{"compound": "Sn2GeZnO4", "space_group": "Pm", "method": "r2SCAN+rVV10", "ΔEf [eV per atom]": -1.29}
{"compound": "CaSnS2", "space_group": "P4/nmm", "method": "revTPSS", "remark": "doubtful: it includes the strain energy of another functional's geometry", "ΔEf [eV per atom]": -1.36}
{"compound": "Ba3Si2GeO9", "space_group": "R-3m", "method": "AM05", "remark": "doubtful: it includes the strain energy of another functional's geometry", "ΔEf [eV per atom]": -2.54}
{"compound": "Mg2AgInSe4", "space_group": "Cm", "method": "r2SCAN+rVV10", "ΔEf [eV per atom]": -0.95}